With r2SCAN meta-GGA, we obtain for Ti₂Co₃Ir₃ [No. 47] a mean Bader effective charge QB of Ti of 1.54 e, a mean Bader effective charge QB of Co of 0.00 e and a mean Bader effective charge QB of Ir of -1.03 e.
Calculations on Y₃Au₂Ga₉ [No. 71] with r2SCAN meta-GGA yield a mean Bader effective charge QB of Y of 1.62 e, a mean Bader effective charge QB of Au of -1.20 e and a mean Bader effective charge QB of Ga of -0.27 e.
With r2SCAN+rVV10, we obtain for Rb₄H₂ClF [No. 10] a mean Bader effective charge QB of Rb of 0.82 e, a mean Bader effective charge QB of H of -0.77 e, a mean Bader effective charge QB of Cl of -0.84 e and a mean Bader effective charge QB of F of -0.89 e.
With r2SCAN meta-GGA, we obtain for Li₈Be₅(BO₃)₆ [No. 2] a mean Bader effective charge QB of Li of 0.90 e, a mean Bader effective charge QB of Be of 1.77 e, a mean Bader effective charge QB of B of 2.42 e and a mean Bader effective charge QB of O of -1.70 e.
Calculations on Ca₂RhAuN [No. 123] with r2SCAN meta-GGA yield a mean Bader effective charge QB of Ca of 1.42 e, a mean Bader effective charge QB of Rh of -0.20 e, a mean Bader effective charge QB of Au of -1.25 e and a mean Bader effective charge QB of N of -1.39 e.
With r2SCAN meta-GGA, we obtain for CrRh₄Al₃ [No. 47] a mean Bader effective charge QB of Cr of 0.92 e, a mean Bader effective charge QB of Rh of -1.76 e and a mean Bader effective charge QB of Al of 2.04 e.
With r2SCAN meta-GGA, we obtain for monoclinic terbium sesquioxide a mean Bader effective charge QB of Tb of 2.15 e and a mean Bader effective charge QB of O of -1.43 e.
Calculations on NaCoInF₆ [No. 163] with r2SCAN+U yield a mean Bader effective charge QB of Na of 0.92 e, a mean Bader effective charge QB of Co of 1.54 e, a mean Bader effective charge QB of In of 2.19 e and a mean Bader effective charge QB of F of -0.77 e.
With r2SCAN meta-GGA, we obtain for Ta₅Nb₇ [No. 65] a mean Bader effective charge QB of Ta of -0.08 e and a mean Bader effective charge QB of Nb of 0.06 e.
Calculations on HfFeH₃ [No. 63] with r2SCAN meta-GGA yield a mean Bader effective charge QB of Hf of 1.90 e, a mean Bader effective charge QB of Fe of -0.25 e and a mean Bader effective charge QB of H of -0.55 e.
Calculations on CoRhS₄ [No. 14] with r2SCAN meta-GGA yield a mean Bader effective charge QB of Co of 0.75 e, a mean Bader effective charge QB of Rh of 0.54 e and a mean Bader effective charge QB of S of -0.32 e.
Calculations on LaFeAl₉ [No. 194] with r2SCAN meta-GGA yield a mean Bader effective charge QB of La of 1.38 e, a mean Bader effective charge QB of Fe of -5.03 e and a mean Bader effective charge QB of Al of 0.41 e.
With r2SCAN meta-GGA, we obtain for Ir₂HfGa [No. 139] a mean Bader effective charge QB of Ir of -1.19 e, a mean Bader effective charge QB of Hf of 1.83 e and a mean Bader effective charge QB of Ga of 0.55 e.
Calculations on Mg₂RuIn [No. 44] with r2SCAN meta-GGA yield a mean Bader effective charge QB of Mg of 1.54 e, a mean Bader effective charge QB of Ru of -2.19 e and a mean Bader effective charge QB of In of -0.89 e.
With r2SCAN+U, we obtain for CaBiFeO₅ [No. 14] a mean Bader effective charge QB of Ca of 1.64 e, a mean Bader effective charge QB of Bi of 2.57 e, a mean Bader effective charge QB of Fe of 1.87 e and a mean Bader effective charge QB of O of -1.21 e.
Calculations on C₁₂H₂₂N₂O₂S₂ [No. 2] with r2SCAN+rVV10 yield a mean Bader effective charge QB of C of 0.32 e, a mean Bader effective charge QB of H of 0.06 e, a mean Bader effective charge QB of O of -1.25 e, a mean Bader effective charge QB of N of -1.29 e and a mean Bader effective charge QB of S of -0.04 e.
With r2SCAN meta-GGA, we obtain for Y3Ni19B10 [C2/m] a mean Bader effective charge QB of Y of 1.75 e, a mean Bader effective charge QB of Ni of -0.10 e and a mean Bader effective charge QB of B of -0.33 e.
With r2SCAN meta-GGA, we obtain for La2Y3Au2 [C2/m] a mean Bader effective charge QB of La of 0.68 e, a mean Bader effective charge QB of Y of 1.09 e and a mean Bader effective charge QB of Au of -2.31 e.
With r2SCAN+rVV10, we obtain for KCaInTe₃ [No. 63] a mean Bader effective charge QB of K of 0.82 e, a mean Bader effective charge QB of Ca of 1.47 e, a mean Bader effective charge QB of In of 0.73 e and a mean Bader effective charge QB of Te of -1.01 e.
Calculations on NASICON-type RbZr₂(AsO₄)₃ with r2SCAN meta-GGA yield a mean Bader effective charge QB of Rb of 0.91 e, a mean Bader effective charge QB of Zr of 2.80 e, a mean Bader effective charge QB of As of 2.92 e and a mean Bader effective charge QB of O of -1.27 e.
Calculations on Ba₂MgBiAs [No. 36] with r2SCAN+rVV10 yield a mean Bader effective charge QB of Ba of 1.27 e, a mean Bader effective charge QB of Mg of 1.48 e, a mean Bader effective charge QB of Bi of -1.93 e and a mean Bader effective charge QB of As of -2.10 e.
Calculations on SnNb₅Se₈ [No. 12] with r2SCAN meta-GGA yield a mean Bader effective charge QB of Sn of 0.73 e, a mean Bader effective charge QB of Nb of 1.32 e and a mean Bader effective charge QB of Se of -0.92 e.
With r2SCAN+rVV10, we obtain for C₆H₆Li₂O₆ [No. 12] a mean Bader effective charge QB of Li of 0.90 e, a mean Bader effective charge QB of H of 0.44 e, a mean Bader effective charge QB of C of 0.54 e and a mean Bader effective charge QB of O of -1.28 e.
Calculations on ScMgHf₂N [No. 123] with r2SCAN meta-GGA yield a mean Bader effective charge QB of Sc of 1.28 e, a mean Bader effective charge QB of Mg of 1.43 e, a mean Bader effective charge QB of Hf of -0.25 e and a mean Bader effective charge QB of N of -2.21 e.
With r2SCAN meta-GGA, we obtain for BaAu₁₀Sn [No. 47] a mean Bader effective charge QB of Ba of 1.42 e, a mean Bader effective charge QB of Au of -0.21 e and a mean Bader effective charge QB of Sn of 0.70 e.
With r2SCAN+rVV10, we obtain for PbBi₆Te₁₀ [No. 166] a mean Bader effective charge QB of Pb of 0.74 e, a mean Bader effective charge QB of Bi of 0.78 e and a mean Bader effective charge QB of Te of -0.54 e.
Calculations on Ba₂MgGa₂P₄ [No. 12] with r2SCAN meta-GGA yield a mean Bader effective charge QB of Ba of 1.35 e, a mean Bader effective charge QB of Mg of 1.65 e, a mean Bader effective charge QB of Ga of 0.81 e and a mean Bader effective charge QB of P of -1.49 e.
With r2SCAN meta-GGA, we obtain for Co₂TiSn [No. 194] a mean Bader effective charge QB of Co of -0.63 e, a mean Bader effective charge QB of Ti of 1.34 e and a mean Bader effective charge QB of Sn of -0.07 e.
Calculations on YScIr₂ [No. 123] with r2SCAN meta-GGA yield a mean Bader effective charge QB of Y of 1.67 e, a mean Bader effective charge QB of Sc of 1.64 e and a mean Bader effective charge QB of Ir of -1.66 e.
Calculations on LiCr(PO₄)(OH) [No. 2] with r2SCAN+U yield a mean Bader effective charge QB of Li of 0.91 e, a mean Bader effective charge QB of Cr of 1.97 e, a mean Bader effective charge QB of H of 0.61 e, a mean Bader effective charge QB of P of 3.89 e and a mean Bader effective charge QB of O of -1.48 e.
Calculations on Y₂RhSi₃ [No. 194] with r2SCAN meta-GGA yield a mean Bader effective charge QB of Y of 1.73 e, a mean Bader effective charge QB of Rh of -1.52 e and a mean Bader effective charge QB of Si of -0.64 e.
With r2SCAN meta-GGA, we obtain for Zr₂MoGe₆ [No. 21] a mean Bader effective charge QB of Zr of 1.39 e, a mean Bader effective charge QB of Mo of 0.40 e and a mean Bader effective charge QB of Ge of -0.53 e.